With r2SCAN meta-GGA, we obtain for O₅PbSiZr in C2/c, #15 a m*_h,b of 0.79 m_e, a m_h* at 8° from [101] of 1.7 m_e and a m_h* at 2° from [101̄] of 2.7 m_e. With r²SCAN + SOC, we obtain for C₁₂H₁₄O₂S in P1̄, #2 a magnitude of the valence-band spin splitting of 0.00 meV, a valence-band linear Rashba/Dresselhaus spin-splitting coefficient of 0.00 eV Å, a CB spin splitting of 0.00 meV and a conduction-band spin-splitting coefficient α of 0.00 eV Å. Calculations on Ag₂Ga₂Mg in R3̄m, #166 with r2SCAN meta-GGA yield an average volume per atom of 17.7 Å³ per atom. Calculations on B₂Rh₅Sc₂Zn in P4/mbm, #127 with r2SCAN meta-GGA yield a calculated energy band gap of 0.00 eV. With r²SCAN shifted to the HSE06 gap, we obtain for berthierite (FeS₄Sb₂) a calculated E_onset − E_g of 0.09 eV, a direct absorption edge (α = 10 μm⁻¹) of 2.60 eV, an optical absorption coefficient for vertical transitions at a wavelength of 589 nm of 3.0 per μm and an ideal solar cell efficiency η (thickness L = 0.5 μm, direct absorption) of 24.1 %. With r²SCAN shifted to the HSE06 gap, we obtain for gadolinium niobate in P2/c, #13 a static index of refraction (electronic only) of 2.13, an electronic contribution to the dielectric constant of 4.52, a n(589 nm) of 2.17, a long-wavelength birefringence of 0.129, a Δn(589 nm) of 0.141 and an Abbe number of 36. Calculations on La₃Te₆Y in Pnnm, #58 with r²SCAN+rVV10 yield an average Bader volume per La atom of 23.4 Å3, an average Bader volume per Y atom of 16.1 Å3 and an average Bader volume per Te atom of 41.6 Å3. With r2SCAN meta-GGA, we obtain for Al₄CoRu₃ in I4/mmm, #139 an electronic density of states at the Fermi level N(E_F) of 0.60 per eV per atom. With r2SCAN meta-GGA, we obtain for Al₁₅Ir₇Ti₈ in Imm2, #44 (remark: metallic, and in good metals electrons carry most of the heat) a K/μ of 1.75, a P-wave velocity V_P of 6.27 km s⁻¹, a S-wave velocity V_S of 3.57 km s⁻¹, an average sound velocity of 3.97 km s⁻¹, a characteristic Debye temperature Θ of 478 K and a theoretical minimum κ_L of 1.2 W m-1 K-1. With r2SCAN meta-GGA, we obtain for Ca6PdZn2 in Immm a formation enthalpy of -0.22 eV per atom. Calculations on TlPbSbCl6 in P-31c with r²SCAN+rVV10 yield an energy separation between the two highest valence bands of 0.37 eV. Calculations on As₄Cd₂GeSn in I4̄, #82 with r²SCAN+rVV10 yield an average Bader volume per Cd atom of 23.2 Å3, an average Bader volume per Sn atom of 25.0 Å3, an average Bader volume per Ge atom of 19.5 Å3 and an average Bader volume per As atom of 30.1 Å3.